DFT-r2SCAN gives orthorhombic K2NaBP2 (space group #71) a magnetic moment per atom of 0.00 μ_B/atom.

DFT-r2SCAN gives cubic BaPdSb (space group #198) a magnetic moment per atom of 0.00 μ_B/atom.

DFT-r2SCAN predicts that trigonal CaMg2F6 (space group #162) has a magnetic moment per atom of 0.00 μ_B/atom.

DFT-r2SCAN gives rhombohedral ScB (space group #166) a magnetic moment per atom of 0.00 μ_B/atom.

DFT-r2SCAN gives tetragonal Ba2Y5Mg6 (space group #123) (remark: the magnetic order is undecided) a magnetic moment per atom of 0.05 μ_B/atom.

r2SCAN+rVV10 gives monoclinic CsTa(PO4)2 (space group #11) a magnetic moment per atom of 0.00 μ_B/atom.

DFT-r2SCAN gives hexagonal CaGaSn (space group #187) a magnetic moment per atom of 0.00 μ_B/atom.

r2SCAN+rVV10 predicts that monoclinic KPb2SbTe4 (space group #12) has a magnetic moment per atom of 0.00 μ_B/atom.

DFT-r2SCAN predicts that rhombohedral Y2CS (space group #166) has a magnetic moment per atom of 0.00 μ_B/atom.

r2SCAN+rVV10 gives monoclinic Rb2Ge2O5 (space group #9) a magnetic moment per atom of 0.00 μ_B/atom.

DFT-r2SCAN gives cubic SrNpN3 (space group #221) a magnetic moment per atom of 0.00 μ_B/atom.

HSE06+D3 gives monoclinic Na9H4F5 (space group #10) a magnetic moment per atom of 0.00 μ_B/atom.

r2SCAN+rVV10 gives triclinic KSeCN (space group #2) a magnetic moment per atom of 0.00 μ_B/atom.

DFT-HSE06 gives cubic Ba2HgWO6 (space group #225) a magnetic moment per atom of 0.00 μ_B/atom.

DFT-PBEsol predicts that tetragonal LiPt2Zn (space group #123) has a magnetic moment per atom of 0.00 μ_B/atom.

r2SCAN+U+rVV10 predicts that rhombohedral InCrO3 (space group #161) (remark: the magnetic order is undecided) has a magnetic moment per atom of 0.60 μ_B/atom.

DFT-r2SCAN gives KNaTe (space group Pnma) a magnetic moment per atom of 0.00 μ_B/atom.

r2SCAN+rVV10 predicts that SrSbSe2F (space group P4/nmm) has a magnetic moment per atom of 0.00 μ_B/atom.

DFT-PBE gives La3PdAl3Ge2 (space group P-62m) a magnetic moment per atom of 0.00 μ_B/atom.

DFT-r2SCAN predicts that hexagonal Mg2InB3 (space group #187) has a magnetic moment per atom of 0.00 μ_B/atom.

DFT-r2SCAN gives rhombohedral Zn3Ga2Se6 (space group #146) a magnetic moment per atom of 0.00 μ_B/atom.

optB86b-vdW gives monoclinic NaPa3O8 (space group #12) a magnetic moment per atom of 0.00 μ_B/atom.

r2SCAN+rVV10 gives trigonal Ca2Mn4As3P (space group #164) a magnetic moment per atom of 0.00 μ_B/atom.

DFT-r2SCAN gives Ti2N2IBr (space group Pmm2) a magnetic moment per atom of 0.00 μ_B/atom.

DFT-r2SCAN gives CaMgCu3Zn (space group P-6m2) a magnetic moment per atom of 0.00 μ_B/atom.

DFT-r2SCAN gives monoclinic BaGe(AsO4)2 (space group #12) a magnetic moment per atom of 0.00 μ_B/atom.

DFT-r2SCAN gives cubic KAg6BiO8 (space group #200) a magnetic moment per atom of 0.00 μ_B/atom.

r2SCAN+rVV10 gives α-NaOH (space group #63) a magnetic moment per atom of 0.00 μ_B/atom.

r2SCAN+rVV10 gives monoclinic PoBr2 (space group #14) a magnetic moment per atom of 0.00 μ_B/atom.

r2SCAN+rVV10 gives rhombohedral YMg2InTe4 (space group #160) a magnetic moment per atom of 0.00 μ_B/atom.

r2SCAN+rVV10 gives trigonal Pt2TiS6 (space group #162) a magnetic moment per atom of 0.00 μ_B/atom.

DFT-HSE06 gives Dion–Jacobson RbSr2Ta3O10 a magnetic moment per atom of 0.00 μ_B/atom.